{"compound": "Ca1 In1 Mg1 Sc1", "space_group": "F-43m", "method": "PBEsol", "c44 [GPa]": 49.55, "Poisson's ratio νH in the Hill approximation": 0.236, "longitudinal wave speed cL in a polycrystal [km s⁻¹]": 4.833, "polycrystalline shear wave velocity [km s⁻¹]": 2.842, "Debye temperature from elastic constants [K]": 322.8}
{"compound": "Cs2 H2 Pd1", "space_group": "I4/mmm", "method": "PBEsol", "c44 [GPa]": -0.33}
{"compound": "SiSe2", "space_group": "I-42d", "method": "PET-OMAD-S (machine-learned potential)", "c44 [GPa]": 25.23, "Γ-point frequency of the computational cell's topmost phonon branch [cm⁻¹]": 440.8, "Poisson's ratio νH in the Hill approximation": 0.209, "longitudinal wave speed cL in a polycrystal [km s⁻¹]": 3.172, "polycrystalline shear wave velocity [km s⁻¹]": 1.923, "Debye temperature from elastic constants [K]": 215.3}
{"compound": "Cu1 Pt4", "space_group": "I4/mmm", "method": "PET-OMat-S (machine-learned potential)", "c44 [GPa]": 72.68, "Poisson's ratio νH in the Hill approximation": 0.378, "longitudinal wave speed cL in a polycrystal [km s⁻¹]": 3.922, "polycrystalline shear wave velocity [km s⁻¹]": 1.735, "Debye temperature from elastic constants [K]": 237.1}
{"compound": "chalcopyrite CuGaSe2", "space_group": "I-42d", "method": "PBEsol", "c44 [GPa]": 42.09, "Poisson's ratio νH in the Hill approximation": 0.310, "longitudinal wave speed cL in a polycrystal [km s⁻¹]": 4.459, "polycrystalline shear wave velocity [km s⁻¹]": 2.339, "Debye temperature from elastic constants [K]": 280.0, "experiment": "Debye temperature = 275 K (chalcopyrite)"}
{"compound": "Al6 Ga1 Sb7", "space_group": "I-4m2", "method": "PET-OMat-S (machine-learned potential)", "c44 [GPa]": 36.36, "Poisson's ratio νH in the Hill approximation": 0.257, "calculated Vickers hardness (empirical relation) [GPa]": 4.276, "longitudinal wave speed cL in a polycrystal [km s⁻¹]": 4.508, "polycrystalline shear wave velocity [km s⁻¹]": 2.579, "Debye temperature from elastic constants [K]": 273.9}
{"compound": "Pd5Pt", "space_group": "P4/mmm", "method": "EAM (force field)", "c44 [GPa]": 75.90, "Poisson's ratio νH in the Hill approximation": 0.381, "longitudinal wave speed cL in a polycrystal [km s⁻¹]": 4.602, "polycrystalline shear wave velocity [km s⁻¹]": 2.018, "Debye temperature from elastic constants [K]": 276.9}
{"compound": "Cd4 Hg2 S1 Se5", "space_group": "P3m1", "method": "Stillinger-Weber (force field)", "c44 [GPa]": 24.93, "Poisson's ratio νH in the Hill approximation": 0.282, "longitudinal wave speed cL in a polycrystal [km s⁻¹]": 3.760, "polycrystalline shear wave velocity [km s⁻¹]": 2.071, "Debye temperature from elastic constants [K]": 228.1}
{"compound": "ordered Mg0.375Hg0.625S0.75Se0.25", "space_group": "P3m1", "method": "PET-OMat-S (machine-learned potential)", "c44 [GPa]": 14.42, "Poisson's ratio νH in the Hill approximation": 0.347, "longitudinal wave speed cL in a polycrystal [km s⁻¹]": 3.546, "polycrystalline shear wave velocity [km s⁻¹]": 1.714, "Debye temperature from elastic constants [K]": 192.5}
{"compound": "Au2 Pt3", "space_group": "P-3m1", "method": "PET-MAD-S 1.6 (machine-learned potential)", "c44 [GPa]": 13.18, "Poisson's ratio νH in the Hill approximation": 0.415, "longitudinal wave speed cL in a polycrystal [km s⁻¹]": 3.400, "polycrystalline shear wave velocity [km s⁻¹]": 1.295, "Debye temperature from elastic constants [K]": 172.7}
{"compound": "Au2 Ba2 Co1 O2 Se2", "space_group": "I4/mmm", "method": "PET-OMat-S (machine-learned potential)", "c44 [GPa]": 26.30, "Poisson's ratio νH in the Hill approximation": 0.329, "longitudinal wave speed cL in a polycrystal [km s⁻¹]": 3.471, "polycrystalline shear wave velocity [km s⁻¹]": 1.752, "Debye temperature from elastic constants [K]": 214.1}
{"compound": "In2 O6 Sn1 Sr1", "space_group": "R3", "method": "SevenNet-l3i5 (machine-learned potential)", "c44 [GPa]": 46.16, "Poisson's ratio νH in the Hill approximation": 0.328, "longitudinal wave speed cL in a polycrystal [km s⁻¹]": 5.554, "polycrystalline shear wave velocity [km s⁻¹]": 2.807, "Debye temperature from elastic constants [K]": 387.1}